With r²SCAN, we obtain for sulfur at the Σ3 (110) twist boundary in body-centered cubic molybdenum (1 solute atom per 0.84 nm²) (remark: not checked against measurements) a segregation energy to the free surface, referenced to a substitutional solute in bulk Mo, most favourable site on either fracture surface (negative favours segregation) of -4.62 eV.